Within HSE06 (partly with r2SCAN force constants) + T-matrix, a Cl_{C} center in diamond (C) (charge state -1, 2 unpaired electrons) (remark: not checked against measurements; leaves out scattering by the defect's spin or reorientation; from a small supercell, whose images affect the defect strongly) is found to have a frequency of resonant phonon scattering of 9.1 THz.
Within TASK on r2SCAN geometries, Mg-doped GaAs (F-43m, 6.9×10²⁰ cm⁻³, 3.12% of Ga sites substituted) (periodic charge-neutral doping, pristine r2SCAN lattice constants, SOC not included) (remark: not checked against measurements) is found to have a hole–dopant scattering potential (rms matrix element × cell volume) for states 0.55 Å⁻¹ apart and 0.27 eV from the band edge of 41 eV Å³.
Within PBE0-D3(BJ) on r2SCAN+rVV10 geometries, one CO molecule in amorphous SiO2 structure of typical density obtained via bond-switching moves (single-cell bottleneck in a ring containing 7 silicon and 7 oxygen atoms, center-to-nearest-atom distance 2.36 Å in the pristine glass, closest approach 2.57 Å between C and O) (remark: not checked against measurements; the glass is a bond-switching model) is found to have an energy barrier for permeation from the gas phase to the highest saddle point on the most favourable path through the glass of 0.47 eV and a percolation barrier for diffusion through the glass, measured from the deepest site of 0.75 eV.
the transition state of the gas-phase protolysis Ru(EtCp)(dmpd) + HI → Ru(EtCp)I + Hdmpd (singlet path, step 1 of 2; Hdmpd: 2,4-dimethyl-1,3-pentadiene, dmpd: 2,4-dimethylpentadienyl) was studied in ωB97X-D3(BJ), where its imag. freq. (abs. value) equals 835 cm-1, its length of the extra ruthenium-hydrogen bond connecting the two reaction partners equals 1.83 Å, its Mayer bond index of the additional Ru–H bond joining the two reactants equals 0.29 and its Hirshfeld charge of the first reactant fragment equals 0.45 e.
The reaction AlI* + F* + SiI4(g) → AlI2* + SiFI3(g) at a top Al atom (originally bonded to 3 O and 3 F) on surface-fluorinated α-Al2O3(0001), 15.3 F nm⁻² (1.37 nm² supercell) was studied in ωB97M-V//r2SCAN+rVV10 (remark: not checked against measurements), where its reaction energy of the ligand's uptake equals 1.32 eV.
Within HSE06 on r2SCAN+rVV10 geometries, wurtzite Al0.75Sc0.25N with La on 16.7% of the cation sites ((0001) film at +3% biaxial strain, one quasi-random Al28Sc12La8N48 cell, uniform polarization reversal through the layered hexagonal structure) is found to have a calculated band gap (at the transition state) of 2.21 eV.
the reaction Rh(MeCp)(chd)* + O* → Rh(chd)* + cyclo[C(CH3)(O)CHCHCHCH]* on Rh(211) (chd: 1,3-cyclohexadiene) was studied in RPBE//rev-vdW-DF2 (remark: the barrier may be too low, as DFT didn't follow the whole path; only an estimate, as no saddle converged), where its ΔE‡ from the separately adsorbed reactants equals 1.13 eV.
A Ta_{Co}-V_{Co} pair in fluorite-type CoSi2 (in the lowest-lying minimum on its diffusion path) was studied in r2SCAN (remark: not checked against measurements), where its algebraically smallest eigenvalue of Pij, the elastic dipole tensor (positive if the crystal expands) equals 9.0 eV, its median of the three elastic dipole tensor eigenvalues (positive when the crystal tends to expand) equals 13.5 eV and its elastic dipole tensor, max. principal value (> 0 for expansion) equals 13.6 eV.
the gas-phase reaction Zr(NMe2)3(OEt) → Zr(NMe2)2(OEt) + NMe2 was studied in a collision-limit estimate on ωB97M-V//PBE0-D3(BJ) (remark: not checked against measurements), where its log10 k∞ (s⁻¹), upper bound, 200 °C equals -21.0, its log10 k∞ (s⁻¹), upper bound, 300 °C equals -14.0 and its log10 k∞ (s⁻¹), upper bound, 400 °C equals -9.0.
Within r2SCAN, a Zr_{Ni} center in NiAl (Pm-3m, cubic) (remark: not checked against measurements; may not be converged with the cell's size) is found to have a formation energy above that of the most favorable Zr site, at the Ni-rich extreme where the formation energy of a native defect falls to zero of 3.02 eV, a formation energy above that of the most favorable Zr site, at the Al-rich extreme where the formation energy of a native defect falls to zero of 0.97 eV and a relative formation energy of Zr (most stable site = 0) at chemical potentials midway between the two limits of 2.00 eV.
An Os_{Zr} center in monoclinic ZrO2 (total magnetization (μB): 1 for q = -3, 0 for q = -4, metastable minimum for q = -3) was studied in r2SCAN (remark: one charge is never the lowest (negative U); the host also self-traps holes; such energies were too low in their lab check), where its vertical luminescence energy for valence-band hole capture, initial defect charge -4 equals 2.52 eV and its vertical optical ionization energy, hole to the valence band, initial charge state -3 equals 4.11 eV.
A random distribution of aluminum vacancies in CuAl (C2/m, monoclinic) (Al-site fraction 24%, overall site fraction 12.0/100, no phonons, direction-averaged) was studied in LDA + Kubo-Greenwood on PBEsol geometries (remark: not checked against measurements; the lattice partly rebuilt itself on relaxing; a cell changed shape, which a film might not allow; not fully relaxed), where its residual (zero-temperature) resistivity equals 46.5 μΩ cm and its residual resistivity per unit defect concentration equals 3.9 μΩ cm per % of sites.
an isolated slab of 6 cation layers cleaved from bulk brookite TiO2 parallel to (001) (indices w.r.t. 9.2×5.4×5.1 Å cell, O swapped for 2 F on both sides, 1× per side per 50 Å²) was studied in r2SCAN on r2SCAN+rVV10 geometries (remark: not checked against measurements), where its specific surface energy (mean of both faces, relative to the crystal and free HF and H2O at 0 K) equals 0.49 J/m^2, its energy of the exchange reaction between the bare film and HF, evolving H2O, per O replaced by 2 F (negative if exothermic) equals -2.034 eV and its magnitude of the vacuum-level offset between the two faces equals 0.00 eV.
The etch step (*Si)2(*SiF)SiF + HF(g) → (*Si)(*SiF)SiF2 + *SiH (HF breaking the Si-Si back bond) on silicon (100)-(2×1) with a single fluorine on each dimer atom (1.18 nm² supercell) was studied in RPBE//r2SCAN+rVV10 (remark: r2SCAN+rVV10 missed its lab check on barriers), where its E(TS) − E(adsorbed state) equals 1.54 eV, its TS energy relative to separated reactants equals 1.53 eV and its activation energy of the reverse reaction equals 1.77 eV.
Within PBE0-D3(BJ)/SMD//B3LYP-D4, the aqueous-phase scission of the Si-O linkage by H3PO4 in the Si(OSiH3)(CH3)2-OSiH3 cluster representing a low-κ SiCOH dielectric (microsolvated by 3 additional H2O, c(etchant) = 1 mol/L, direct path without an adduct) (remark: this method missed its lab check) is found to have a G_rel of the reactant complex (RC) at 25 °C, with the infinitely separated reactants set to zero of 25.7 kJ/mol, a ΔGTS vs. isolated reactants (Si–O formation + Si–O scission + 4 H transfers, T = 25 °C) of 94.3 kJ/mol and a Gibbs free energy of the product complex relative to the separated reactants at 25 °C of 13.4 kJ/mol.
Within rev-vdW-DF2, Ti(CH3C(CH3)O) adsorbed on Si-terminated C49-TiSi2(021) (axes a < c < b) is found to have a Bader net charge Q_ads of 0.25 e, a ΔΦ (after minus before adsorption) at one adsorbate per 1.36 nm² of -0.26 eV and a maximum harmonic vibrational wavenumber of the adsorbate of 3007 cm-1.
Within PBEsol on HSE06 geometries, a La_{Hf}-V_{O} pair in baddeleyite-type HfO2 (charge 0, spin 1/2, on the O site with 3 Hf at a mean 2.08 Å, about C1 symmetry, nucleus: La with 7 O at 2.23 to 3.13 Å, part of the defect, 3.74 Å from the atom with the most spin) is found to have a Voronoi spin population of the atom of 0.198 electrons.
the reaction CH2NCH2* → CH2N* + CH2* on Si-terminated tetragonal WSi2(112) was studied in harmonic transition-state theory on r2SCAN+rVV10//rev-vdW-DF2 (remark: the same calculation in rev-vdW-DF2 missed its lab check on barriers; the surface itself rearranges), where its log10(k1/s⁻¹), forward step, T = 200 °C equals -7.3, its log10(k1/s⁻¹), forward step, T = 300 °C equals -3.7, its log10(k1/s⁻¹), forward step, T = 400 °C equals -1.2 and its log10 of the backward rate constant in site⁻¹ s⁻¹ at 300 °C and unit coverages equals -5.2.
The reaction Si-N + HBr → Si-Br + H-N of one molecule with one Si-N bond in amorphous Si2N2O (at one 1.76 Å bond picked as typical, with the attacked Si bonded to 1 O and 3 N, and the leaving N to 3 Si at angles of 134° and 139° to the bond) was studied in PBE0-D3(BJ) on r2SCAN+rVV10 geometries (remark: a learned potential made the glass), where its calculated gamma-point energy gap of the simulation cell before exposure to the molecule equals 5.91 eV.
the Si-terminated MoSi2(10-11) slab (hexagonal bulk structure) with SiI2N(CH3)2 adsorbed was studied in r2SCAN+rVV10//rev-vdW-DF2 (remark: the same calculation in rev-vdW-DF2 missed its lab check), where its formation energy referenced to gas-phase CH4, NH3, SiH4, HI and H2 equals -1.44 eV.
nitrogen incorporated in place of oxygen in an amorphous In-Zn-O network (In-to-Zn ratio of 2 to 1) (at an O site originally bonded to Zn at 1.87 Å, In at 2.04 Å, Zn at 2.05 Å) was studied in HSE06 (remark: a learned potential made the glass; not checked against measurements, and a related check on crystals missed; one site in one model), where its reaction energy Er for occupying the vacant O site from ½N2 (charge state going from 0 to -1, electron chemical potential at the CBM, negative if downhill) equals 1.89 eV and its reaction energy Er for occupying the vacant O site from ½N2 (charge state going from +2 to -1, electron chemical potential at the CBM, negative if downhill) equals 1.03 eV.
Within HSE06 on r2SCAN geometries, the I2 stacking fault on (0001) in BN (P63mc) is found to have a planar fault energy of -237 mJ/m².
The reaction In(OCH3)* + F* + Si(CH3)3(OCH3)(g) → In(OCH3)2* + SiF(CH3)3(g) at a top In atom (originally bonded to 6 F) on InF3(01-12) (1.17 nm² cell) was studied in RPBE//r2SCAN+rVV10 (remark: not checked against measurements), where its reaction energy of the ligand's uptake equals -0.10 eV.
InGaZnO4 (space group R3m) with 4% Ti substitution on the Ga sublattice (4.9×10²⁰ cm⁻³) (Ga/Zn layer-ordered crystal, periodic neutral dopants, pristine r2SCAN cell, no SOC) was studied in TASK on r2SCAN geometries (remark: not checked against measurements), where its mean energy of the lowest Ti d level in the conduction band (above the valence band edge) equals 3.50 eV, its bottom of the lowest Ti d level in the conduction band (above the valence band edge) equals 3.50 eV, its top of the lowest Ti d level in the conduction band (above the valence band edge) equals 3.51 eV, its filling of the lowest Ti d level in the conduction band equals 0.0 % and its share on Ti of the lowest Ti d level in the conduction band equals 86 %.